Th<sub>4</sub>C<sub>3</sub>N in Pm-3m / DFT (r2SCAN) / net moment: 0.00 μB per atom
YIr<sub>4</sub>B<sub>4</sub> in P4<sub>2</sub>/n / DFT (r2SCAN) / net moment: 0.00 μB per atom
GaSbO<sub>4</sub> in I4<sub>1</sub>md / r²SCAN+rVV10 / net moment: 0.00 μB per atom
Y2Rh5B2Sb in P4/mbm / DFT (PBEsol) / net moment: 0.00 μB per atom
Be3Te2I2 in P-4m2 / r²SCAN+rVV10 / net moment: 0.00 μB per atom
MgAl<sub>2</sub>Si<sub>2</sub> in P-3m1 / DFT (r2SCAN) / net moment: 0.00 μB per atom
ScAlO<sub>3</sub> in R-3 / DFT (r2SCAN) / net moment: 0.00 μB per atom
PdSe in R-3m / r²SCAN+rVV10 / net moment: 0.00 μB per atom